Simulation summary

Task: estimate the r²SCAN result for an O atom (bonded to 1 In, 1 Ga and 1 Zn; 2.38 Å from the defect) at interstitial H (charge +1; as a hydroxyl; nearest metals Ga at 2.3 Å, Zn at 2.6 Å, Zn at 2.9 Å, Zn at 3.6 Å and Zn at 3.6 Å) in amorphous InGaZnO4 of low density (5.53 g/cm³) (remark: such values missed their lab check; a learned potential made the glass; includes a lasting rearrangement of the glass).
Answer: ¹⁷O quadrupole coupling C_Q (eQV_zz/h) 5.29 MHz and quadrupolar asymmetry 0.47